| Crystal | Space group | Case | Theory | Remark | ΔE_f [eV/atom] |
|---|---|---|---|---|---|
| L12 Pd₃Sn | Pm-3m | - | r2SCAN | - | -0.51 |
| Ga₂AlInSe₂S₂ | P3m1 | 1/1 superlattice | SevenNet-0+D3(BJ) (machine-learned potential) | - | -0.65 |
| Al₂NbVO₈ | Pmma | 2/2 superlattice | r2SCAN | - | -2.84 |
| Ba₂AgIrS₄ | Amm2 | 2/2 superlattice | TM | doubtful: it includes the strain energy of another functional's geometry | -1.13 |
| Ag₃Al | Pmmn | - | OFR2 | doubtful: it includes the strain energy of another functional's geometry | -0.06 |
| ZrTa₃AlSn | Aem2 | 1/1 superlattice | LDA | doubtful: it includes the strain energy of another functional's geometry | -0.01 |
| V₂Ru₃Ge₂ | R3m | - | r2SCAN | - | -0.41 |
| Zr₃Ta₃Al₂ | R32 | - | PBEsol | - | -0.11 |
| AgCuIn₂ | P-6m2 | - | HSE06 | - | 0.04 |
| Ti₄SnSb | P-3m1 | 2/2 superlattice | PBEsol | - | -0.42 |
| CsHTe | P21/m | - | LDA | doubtful: it includes the strain energy of another functional's geometry | -0.64 |
| Ca₆S₅ | C2/m | - | r2SCAN | - | -2.19 |
| Pd2AlGa | P4/mmm | 2 + 2 superlattice | LDA | - | -0.76 |
| tetragonal zircon bismuth vanadium tetraoxide | - | - | r2SCAN | - | -2.15 |
| Ca₂AgO₃ | C2/m | - | SevenNet-l3i5 (machine-learned potential) | - | -1.98 |
| Ru3AsP | P3m1 | 3 + 3 superlattice | HSE06 | - | -0.47 |
| ZnCdAs4 | F222 | 1 + 1 superlattice | PET-MAD-S 1.6+D3(BJ) (machine-learned potential) | - | -0.12 |
| PbSiGe6C2 | Pmm2 | 2 + 2 superlattice | r2SCAN | - | 0.43 |
| WHfS₄ | Cmm2 | - | r²SCAN+D3(BJ) | - | -1.18 |
| HfNiCuAl | P-3m1 | - | PET-OMat-S (machine-learned potential) | - | -0.50 |
| 3R-niobium(IV) selenide | - | - | r²SCAN+D3(BJ) | - | -0.98 |
| Sr₂Ag₂Bi₂Se₃S₃ | P-1 | 2/2 superlattice | vdW-DF3-opt1 | doubtful: it includes the strain energy of another functional's geometry | -0.94 |
| boron monoselenide | - | isolated sheet | r²SCAN+D3(BJ) | - | -0.16 |
| LuScNi₂Al₄ | Amm2 | 1/1 superlattice | MS0 | doubtful: it includes the strain energy of another functional's geometry | -0.67 |
| Ti₂Fe₂Ir₂AlGa | P-4m2 | 1/1 superlattice | rMS-RPBEl | - | -0.78 |
| CrFe₂Co | I-4m2 | - | PET-OMat-S (machine-learned potential) | - | 0.04 |
| La₂Lu₂Si₂O | I4/mmm | - | SevenNet-l3i5 (machine-learned potential) | - | -1.40 |
| Rb₂SrCaAs₂ | P-4m2 | - | LDA | doubtful: it includes the strain energy of another functional's geometry | -0.83 |
| Fr₂ZnCdAs₂ | P-6m2 | 2/2 superlattice | r2SCAN | - | -0.47 |
| Mn₂CoNi | Cmmm | - | RPA@PBEsol | doubtful: it includes the strain energy of another functional's geometry | 0.10 |
| WPt₂Co | Ama2 | - | r2SCAN | - | -0.12 |
| HfNbS₂Te₂ | P3m1 | - | HSE06 | doubtful: it includes the strain energy of another functional's geometry | -1.03 |